Calculated properties

Q: What does MACE-MPA-0+D3(BJ) (machine-learned potential) give for Na2LiBiO4 (Fmmm)?
A: The mean atomic volume is 13 Å³ per atom.

Task: estimate the SevenNet-l3i5 (machine-learned potential) result for Pb3Sn4InCo4 (Amm2, No. 38).
Answer: mean atomic volume 20 Å³ per atom

Q: What does rVV10 give for BiAsSe3 (R3m, No. 160)?
A: The mean atomic volume is 27 Å³ per atom.

Task: estimate the PBEsol result for HgPtCs2Br6 (I4/mmm, No. 139).
Answer: mean atomic volume 33 Å³ per atom

Task: estimate the PET-MAD-S 1.6 (machine-learned potential) result for Y4InSe3 (I4/mmm).
Answer: mean atomic volume 26 Å³ per atom

Q: What does r²SCAN give for Ir3RhCo4 (R3m)?
A: The mean atomic volume is 13 Å³ per atom.

Task: estimate the rVV10 result for SnPd5Te2 (I4/mmm, No. 139).
Answer: mean atomic volume 21 Å³ per atom

Q: What does HSE06 give for TaSiGe (P3112, No. 151)?
A: The mean atomic volume is 15 Å³ per atom.

Q: What does PBEsol give for Zn2Ge2Sb3As (C2, No. 5)?
A: The mean atomic volume is 27 Å³ per atom.

Task: estimate the PBEsol result for Ga2Al3Sb2P3 (Cm).
Answer: mean atomic volume 23 Å³ per atom

Q: What does PBEsol give for Co4TiMg3 (P4/mmm, No. 123)?
A: The mean atomic volume is 13 Å³ per atom.

Task: estimate the r²SCAN result for CuScY (P4/nmm, No. 129).
Answer: mean atomic volume 23 Å³ per atom